First-principles data

* KTl₂SeF in P2₁/m: r2SCAN+rVV10 closest Tl–F contact distance 2.53 Å, closest K–F contact distance 2.58 Å, closest Tl–Se contact distance 2.98 Å
* monoclinic Np<sub>2</sub>Te<sub>6</sub>ThTl<sub>3</sub> in C2/m, no. 12, 237Np Mössbauer spectrum: r2SCAN+rVV10 Np isomer shift δ (vs. NpAl<sub>2</sub>) 23 mm/s